First-principles data

the gas-phase reaction ScCp3 + HF → ScCp2F + CpH was studied in ωB97M(2)//PBE0-D3(BJ) (remark: not checked against measurements; the reactants first form a complex; the barrier from the reactants' complex may be much higher), where its ΔH^‡ at 298 K for one step, referenced to isolated reactants equals -47.8 kJ mol⁻¹.

adsorbed CH3OH on W(110) was studied in rev-vdW-DF2, where its adsorption zero-point energy difference, adsorbed minus free state equals 0.05 eV, its net charge of the adsorbed species by Bader analysis equals -0.01 e, its adsorbate-induced work function change, one adsorbate per 1.14 nm² equals -0.75 eV and its harmonic ν_max of the adsorbate equals 3494 cm-1.

LaNi2Si [R-3m] was studied in DFT-PBEsol (remark: not checked against measurements), where its Sharvin conductance per unit area through the (0001) plane equals 0.421 ×10¹⁵ S/m², its Sharvin conductance per unit area through the (10-10) plane equals 0.794 ×10¹⁵ S/m², its Sharvin conductance per unit area through the (11-20) plane equals 0.775 ×10¹⁵ S/m², its Sharvin conductance per unit area through the (10-11) plane equals 0.795 ×10¹⁵ S/m² and its direction-averaged specific Sharvin conductance equals 0.694 ×10¹⁵ S/m².

a pseudomorphic Ti overlayer on V(100) was studied in DFT-PBEsol (remark: the same calculation in r2SCAN+rVV10 missed its lab check on wetting), where its ΔE per atom for adding monolayer 1 from unstrained bulk metal (< 0 for wetting) equals -0.51 eV, its energy cost per atom of growing monolayer 2 from strain-free bulk metal equals 0.22 eV, its energy cost per atom of growing monolayer 3 from strain-free bulk metal equals 0.04 eV, its change in surface energy on adding the first monolayer, relative to the bulk metal equals -0.93 J/m^2, its E_b(1 ML) = (E_slab + N E_atom − E_ML/slab)/N equals 6.33 eV and its energy cost per atom of placing the first monolayer in the second layer, with the substrate's top layer above it equals 0.89 eV.

Within B3LYP-D4/C-PCM, the intermediate in the aqueous cleavage of the Si-O bond of Si(OH)2-O in the ring Si(OH)2O(Si(OH)2O) (a cluster model of strained SiO2) by F⁻ (3 further explicit waters, etchant at 1 mol/L, associative path; at this point: adduct) is found to have a length of the Si–O bond to the leaving group of 1.871 Å, a new Si–F bond length of 1.694 Å and an angle between the newly formed bond and the leaving-group bond of 173 degrees.

An O atom (bonded to 1 In and 2 Zn; 3.29 Å from the defect) at interstitial H (charge -1; as a hydroxyl; nearest metals Zn at 2.6 Å, Zn at 2.6 Å, In at 2.7 Å, Ga at 2.8 Å and Ga at 3.1 Å) in reduced-density amorphous InGaZnO4 (ρ = 4.75 g cm⁻³) was studied in DFT (r2SCAN) (remark: not checked against measurements; a learned potential made the glass; metals trap two of the electrons, and in HSE06 such forms are almost never as stable as charge +1; without the cell's charged background, about 0.2 eV higher per unit of positive charge; with the core hole its sign may differ), where its initial-state O 1s core-level shift (CLS) from the mean O binding energy in the defect-free film equals -0.36 eV and its change in the atom's initial-state O 1s binding energy on introducing the defect equals 0.08 eV.

Bis(cyclopentadienyl)dihydridomolybdenum adsorbed on Si(100) (2×1) reconstructed surface with every dimer atom capped by one H (surface cell area 1.18 nm²) was studied in r2SCAN+rVV10, where its minimum adsorbate–surface H–H distance equals 2.47 Å.

Within PBEsol + Boltzmann transport with a constant mean free path, Al3Zr2 [Fdd2, #43] (crystal structure from r2SCAN, cell edges c, a, b in order of increasing length) (remark: the same calculation in r2SCAN missed its lab check; so anisotropic that a polycrystal's value can lie far from the mean) is found to have an ordinary Hall coefficient for B ∥ a and ω_cτ ≪ 1 at 295 K (R_H < 0 for electrons) of 5.07 ×10⁻¹⁰ m³/C, an ordinary Hall effect (OHE) coefficient in a weak b-axis magnetic field at 295 K (negative for electrons) of 2.63 ×10⁻¹⁰ m³/C, a R_H (ordinary, B → 0, B ∥ c, T = 295 K, negative if electron-like) of 6.84 ×10⁻¹⁰ m³/C and a 295 K ordinary Hall coeff. (low field, avg. over directions, − for electrons, + for holes) of 4.85 ×10⁻¹⁰ m³/C.

Within DD-PBE0, holes self-trapped as a peroxide in the +2 charge state in amorphous indium gallium oxide (In:Ga atomic ratio 2:1) (within a few Å of an O site at E_V, initial d(O–In) = 2.02, 2.07, 2.14 Å) (remark: a learned potential made the glass; not checked against measurements, and a related check on crystals missed; a single hole may be bound too weakly; one site in one model) is found to have an effective correlation energy U_eff of -1.01 eV.

One impact of a neutral 5 eV Cl atom on clean (111) surface of copper (normally incident on a substrate at 0 K, aimed 0.1 Å off the outermost copper atom, along a line 0.10 Å from top-layer copper and 1.36 Å from copper 2.1 Å beneath the top, depths from the outermost substrate atom, negative on the vacuum side) was studied in r2SCAN molecular dynamics (remark: the total energy wasn't well conserved; one trajectory, not a mean), where its total kinetic energy of the slab atoms after 102.3 fs equals 2.87 eV, its total kinetic energy of the slab atoms after 142.5 fs equals 2.61 eV, its total kinetic energy of the slab atoms after 172.9 fs equals 3.14 eV, its total kinetic energy of the slab atoms after 198.4 fs equals 4.02 eV, its total kinetic energy of the slab atoms after 242.8 fs equals 2.86 eV and its total kinetic energy of the slab atoms after 283 fs equals 2.86 eV.

tetragonal (P42/nmc) HfO2 with Si on 3.12% of the cation sites and uncompensated vacancies on 3.12% of the O sites (stress-free, one quasi-random Hf31SiO62 cell) was studied in hybrid DFT (HSE06) (remark: not checked against measurements; the tetragonal cell is distorted, and is tetragonal only on average), where its calculated energy gap (counting any defect levels) equals 2.5 eV.

Within transition-state theory on optB88-vdW//r2SCAN+rVV10, tricarbonyl(trimethylenemethane)ruthenium adsorbed on clean iridium (111) surface (1.02 nm² periodic slab, gas held at 10 Pa) (remark: not checked against measurements; the adsorbed molecule has a nearly broken bond) is found to have a log₁₀ of the equilibrium fractional surface coverage of the undissociated molecule at 250 °C, reactions excluded of 0.0.

Within DFT-PBEsol, the band of the Si-O stretch of OH bonded to Si (mixed with the motion of the slab's own bonds; the higher in wavenumber of 2 such; one mode per cell) at the reacting site before the step O-H* + SiHCl3 → O-SiHCl2* + HCl on amorphous SiO2 with 4.1 OH per nm² (1.5 nm² cell) (remark: not checked against measurements; one small patch, and a learned potential made the glass) is found to have an infrared band strength per cell for out-of-plane polarisation of 52 km/mol.

A nearest-neighbor F_i–H_i pair in baddeleyite-type HfO2 (spin state with total moment 0 μB for defect charge 0 and 1 μB for defect charge -1) was studied in DFT (r2SCAN) (remark: one charge is never the lowest (negative U); one charge would lose its carrier to a band; from an extrapolated curve; such barriers missed their lab check, and real ones can be far lower), where its classical electron trapping barrier from configuration-coordinate potential energy curves, defect charge 0 before capture equals 0.21 eV and its non-radiative electron-capture barrier by Marcus theory, starting from charge state 0 equals 0.23 eV.

Within r2SCAN on r2SCAN+rVV10 geometries, 2H-WS2 (P63/mmc) with As on 1.56% of the S sites (5.7×10²⁰ cm⁻³) (bulk layered crystal, periodic array of neutral dopants, at the undoped r2SCAN+rVV10 lattice) (remark: the same calculation in HSE06 missed its lab check) is found to have a rigid-band optical mass change on switching on spin-orbit coupling (undoped host at the same hole concentration) of 1 %.

Within transition-state theory on HSE06-D3(BJ)//r2SCAN+rVV10, the ligand transfer F* + NbCl5 → Cl* + NbFCl4, which hands Cl to a top Zn atom (originally bonded to 4 F and 1 O) on fluorinated wurtzite ZnO(10-10), with 11.9 F per nm² (1.34 nm² cell) (remark: r2SCAN+rVV10 missed its lab check on barriers; a higher saddle may lie on the way; a ligand has nearly transferred in the adsorbed state; a lower path may exist; much of the barrier may be the way back from a partly reacted state; the products lie above the transition state; the surface is metastable, as it has a lower form) is found to have a log10 k_ads→TS (s⁻¹) at 150 °C, adsorbed state as reactant of 10.2, a log10 k_ads→TS (s⁻¹) at 250 °C, adsorbed state as reactant of 10.7 and a log10 k_ads→TS (s⁻¹) at 350 °C, adsorbed state as reactant of 11.0.